Simulation summary

With PET-OMAD-S (machine-learned potential), we obtain for In₅GaAl₃As₉ in P1, triclinic (middle pair) an interaction energy of the pair (negative for attraction) of 0.077 eV. Calculations on BGe₅N₈ in P1, triclinic (close pair) with r2SCAN (remark: doubtful: the reference from which the result counts may be unsound) yield an interaction energy of the pair (negative for attraction) of -0.075 eV. With HSE06+D3(BJ), we obtain for Bi₃Sb₃O₃AsS₅ in Cmm2, orthorhombic (middle pair) (remark: doubtful: it includes the strain energy of another functional's geometry) an interaction energy of the pair (negative for attraction) of 0.995 eV. With r2SCAN, we obtain for Pt4In7Fe in Amm2 (middle pair) (remark: doubtful: the run may have ended in a false, metastable or unconverged electronic or spin state) an interaction energy of the pair (negative for attraction) of -0.099 eV. With PBEsol, we obtain for Sc8Se7N in I4/mmm (far pair) (remark: doubtful: the cell's symmetry or starting geometry may have kept it from a lower structure) an interaction energy of the pair (negative for attraction) of 0.650 eV. Calculations on Nb₂Pt₂S₇Br in P3m1, trigonal (middle pair) with r2SCAN+D3(BJ) yield an interaction energy of the pair (negative for attraction) of 1.014 eV. Calculations on Co13Au2Ni12 in I4/mmm (far pair) with EAM (force field) yield an interaction energy of the pair (negative for attraction) of -0.071 eV. With PET-OMAD-S (machine-learned potential), we obtain for MoW₅S₃Te₉ in Cm, monoclinic (far pair) (remark: doubtful: it includes the strain energy of another functional's geometry) an interaction energy of the pair (negative for attraction) of 0.002 eV. With HSE06, we obtain for ZnCo₅Al₃Si₆ in P31m, trigonal (far pair) (remark: doubtful: it includes the strain energy of another functional's geometry) an interaction energy of the pair (negative for attraction) of 0.738 eV. Calculations on La₆Au₃Cd₂Cu₁₀Sn₉ in C2, monoclinic (close pair) with PBEsol (remark: doubtful) yield an interaction energy of the pair (negative for attraction) of -0.173 eV. With r2SCAN, we obtain for AlZn₅SeTe₅ in P1, triclinic (far pair) (remark: doubtful) an interaction energy of the pair (negative for attraction) of 0.113 eV. With PET-OMat-S (machine-learned potential), we obtain for AlZn₇S₅Te₃ in P1, triclinic (far pair) an interaction energy of the pair (negative for attraction) of 0.709 eV. Calculations on Ga₆Al₃As₅TeSb₃ in P31m, trigonal (middle pair) with PBEsol yield an interaction energy of the pair (negative for attraction) of -0.041 eV. With MACE-MPA-0+D3(BJ) (machine-learned potential), we obtain for MnHg₇S₈ in P-4m2, tetragonal (far pair) an interaction energy of the pair (negative for attraction) of -0.006 eV. With PBEsol, we obtain for LaY5Ta2O14 in C2/m (far pair) an interaction energy of the pair (negative for attraction) of -0.026 eV. Calculations on V₇PbAl₄C₄ in Cm, monoclinic (far pair) with HSE06 (remark: doubtful: it includes the strain energy of another functional's geometry) yield an interaction energy of the pair (negative for attraction) of -0.912 eV. With PET-MAD-S 1.6 (machine-learned potential), we obtain for Y₃CuSnSeS₆ in P6₃, hexagonal (far pair) an interaction energy of the pair (negative for attraction) of -0.051 eV. Calculations on Ga4B4P5TeSb2 in P1 (middle pair) with r2SCAN (remark: doubtful: the reference from which the result counts may be unsound) yield an interaction energy of the pair (negative for attraction) of 0.268 eV. Calculations on TiSn₃SAsSe₆ in Pm, monoclinic (middle pair) with HSE06+D3(BJ) (remark: doubtful: it includes the strain energy of another functional's geometry) yield an interaction energy of the pair (negative for attraction) of -0.471 eV. Calculations on Ir₄NbSn₇ in Fd-3m, cubic (far pair) with optPBE-vdW (remark: doubtful: it includes the strain energy of another functional's geometry) yield an interaction energy of the pair (negative for attraction) of 0.678 eV. Calculations on Nb6CS7 in P1 (middle pair) with r2SCAN+D3(BJ) (remark: doubtful: it includes the strain energy of another functional's geometry) yield an interaction energy of the pair (negative for attraction) of 0.098 eV. With LDA, we obtain for La6Cu3Zn10In2Ga9 in P1 (middle pair) (remark: doubtful: it includes the strain energy of another functional's geometry) an interaction energy of the pair (negative for attraction) of 0.206 eV. With LDA, we obtain for Sc₆Te₅BrS₆ in Imm2, orthorhombic (middle pair) (remark: doubtful: it includes the strain energy of another functional's geometry) an interaction energy of the pair (negative for attraction) of 0.028 eV. Calculations on Zn₄Ge₄SiAs₇ in C2, monoclinic (far pair) with r2SCAN yield an interaction energy of the pair (negative for attraction) of -0.012 eV. Calculations on Ti₁₁PdIr₄ in Cc, monoclinic (far pair) with PET-OMAD-S (machine-learned potential) (remark: doubtful: the cell, or its vacuum, may be too small for this result) yield an interaction energy of the pair (negative for attraction) of 0.137 eV. With EAM (force field), we obtain for Ti₁₁PbAu₄ in Immm, orthorhombic (close pair) an interaction energy of the pair (negative for attraction) of -0.565 eV. With r2SCAN+D3(BJ), we obtain for Cd₅InHg₂Zn₄S₁₂ in Cm, monoclinic (close pair) (remark: doubtful: it includes the strain energy of another functional's geometry) an interaction energy of the pair (negative for attraction) of 0.172 eV. With MACE-MPA-0 (machine-learned potential), we obtain for Hf₄PtAu₇Al₄ in Imm2, orthorhombic (middle pair) an interaction energy of the pair (negative for attraction) of -0.048 eV. With PET-OMAD-S (machine-learned potential), we obtain for InGa₅AlSb₇ in Cm, monoclinic (far pair) an interaction energy of the pair (negative for attraction) of -0.016 eV. Calculations on ordered Cs₁.₇₅K₀.₂₅CdPb in Cm, monoclinic (close pair) with BEEF-vdW (remark: doubtful: it includes the strain energy of another functional's geometry) yield an interaction energy of the pair (negative for attraction) of 0.045 eV. Calculations on Ti₇WSn₂C₄P₂ in P3m1, trigonal (middle pair) with HISS (remark: doubtful: it includes the strain energy of another functional's geometry) yield an interaction energy of the pair (negative for attraction) of 0.047 eV. With r2SCAN, we obtain for Zr₇SnNb₂C₄N₆ in Cm, monoclinic (middle pair) (remark: doubtful: the reference from which the result counts may be unsound) an interaction energy of the pair (negative for attraction) of -0.190 eV.